First-principles data

DFT (r2SCAN) predicts that tetragonal Pd2KSb2 (I4/mmm, tetragonal) has a mean imaginary relative permittivity ε″ due to interband transitions in the 800–2500 nm range of 26.0, an average 700–1350 nm optical absorption per particle volume for a small spherical nanoparticle in water of 8.5 μm² per μm³ and an average 400–700 nm optical absorption per particle volume for a small spherical nanoparticle in water of 32.8 μm² per μm³.
DFT (r2SCAN) predicts that monoclinic tritin tetroxide (C2/m, monoclinic) has a CBM effective mass of 0.55 m_e.
hybrid DFT (HSE06) predicts that LiNpO4 (R-3m) has a calculated band-gap energy of 2.39 eV.
DFT (r2SCAN) predicts that monoclinic AlMo3Si5 (C2, monoclinic) has a crystallographic density Dx of 6.19 g/cm^3, an E_compound − E_competing phases of -1 meV/atom, a crystal binding energy relative to isolated atoms of 5.33 eV atom⁻¹ and a density of states at the Fermi level of 0.24 per eV per atom.
DFT (r2SCAN) predicts that triclinic PbB2O2F4 (P1, triclinic) has a calculated band-gap energy of 5.15 eV.
DFT (r2SCAN) predicts that cubic zinc molybdate (Fd-3m, cubic) has a formation enthalpy of -1.91 eV atom⁻¹. As measured, ZnMoO4 (P-1) has a formation enthalpy of -1139.7 kJ/mol.
hybrid DFT (HSE06) gives tetragonal TaZnCsTe4 (I-4, tetragonal) a calculated band-gap energy of 2.05 eV.
DFT (r2SCAN) predicts that hexagonal Pd6Si2P (P-62m, hexagonal) has a solar absorptivity of a planar surface of 44 %, a negative of the ratio of the real to the imaginary part of the permittivity at 532 nm of 0.25, a 532 nm reflectivity of 59 %, a daylight transmittance at a film thickness of 10 nm of 19 % and a polarization contrast in reflectance at 532 nm of 3 points.
DFT (r2SCAN) predicts that monoclinic dilead molybdate (Cc, monoclinic) has a net magnetization of 0.00 Bohr magnetons per atom.
r2SCAN+rVV10 gives hexagonal Cu3K2S3 (P63/mcm, hexagonal) a V/N of 23.2 Å3/atom.
r2SCAN+rVV10 with independent particles and r2SCAN+rVV10's gap, where absorption reaches 1 per μm predicts that Ba3Pb5S8 (R3m) (gap: own, wavelength: 589, thickness: 500) has a photon energy at α = 1 × 10⁴ cm⁻¹ of 1.86 eV.
r2SCAN+rVV10 predicts that trigonal MgGe2Se2 (P-3m1, trigonal) has a formation enthalpy of -0.68 eV atom⁻¹.
hybrid DFT (HSE06) gives monoclinic MoGaO4 (C2/m, monoclinic) a calculated band-gap energy of 1.87 eV.
r2SCAN+rVV10 gives tetragonal ordered BeTe0.6Se0.4 (I-4m2, tetragonal) a formation enthalpy of -0.62 eV atom⁻¹.
r2SCAN, from the Fermi surface gives LuTiB4 (P6/mmm) an average plasma frequency of 5.56 eV.
DFT (r2SCAN) gives trigonal CdSb2O6 (P-31m, trigonal) a largest principal effective mass of holes of 13.57 m_e, an energy separation between the highest and second-highest valence bands at the VBM k-point of 0.32 eV, a minimum energy separation to the next conduction band for states near the CBM of 4.05 eV, a minimum energy spacing between the highest and second-highest valence bands near the band edge of 0.05 eV, an energy separation between the CBM and the opposite-spin conduction band edge of 0.00 eV and an energy separation between the VBM and the opposite-spin valence band edge of 0.00 eV.
G0W0@r2SCAN predicts that orthorhombic MgSrH4 (Cmc21, orthorhombic) has a smallest direct quasiparticle gap from G0W0 on top of r2SCAN of 5.51 eV and a difference between the direct and fundamental band gaps (G0W0 from r2SCAN) of 0.56 eV.
r2SCAN+rVV10 predicts that rhombohedral Al2SnO7B2 (R-3, rhombohedral) has a minimum optical phonon frequency at q = 0 of -54 1/cm and a highest zone-centre phonon wavenumber with the longitudinal-optical (LO) correction of 1385 1/cm.
r2SCAN, from the elastic constants gives cubic sodium antimonate (Fd-3m, cubic) a longitudinal elastic wave velocity of the polycrystalline aggregate of 7.09 km/s, a S-wave velocity VS of the polycrystalline aggregate of 4.18 km/s and a Debye characteristic temperature from elastic data of 578 K.
DFT (PBEsol) gives cubic BeRhLiGe (F-43m, cubic) an electron-phonon-coupling-weighted log-average phonon energy of 9.5 meV, a London penetration depth λL in the clean limit of 41 nm, a ξ_clean of 38 nm, a Fermi-surface variation of the superconducting energy gap Δ of 19 % and an electron–phonon coupling constant times mean square phonon energy of 459 meV².
DFT (r2SCAN) predicts that Li2ZnSiTe4 (I-42m) has a crystallographic density Dx of 4.43 g/cm^3, an E_compound − E_competing phases of 22 meV/atom and a crystal binding energy relative to isolated atoms of 2.91 eV atom⁻¹.
DFT (PBE) predicts that cubic NbSrO3 (wavelength: 633, thickness: 10) has a CIE b* of 24, a C*ab of 73, a solar absorptivity of a planar surface of 39 %, a visible light transmittance of a 10 nm thick film of 97 % and a width of the photon-energy range with indefinite permittivity of 0.00 eV.
r2SCAN+rVV10 gives RbIBr2 (I4/mcm) a V/N of 39.3 Å3/atom.
r2SCAN+rVV10 predicts that orthorhombic ThTeSe (Pnma, orthorhombic) has a calculated Kane energy EP of the lowest direct interband transition of 0.00 eV.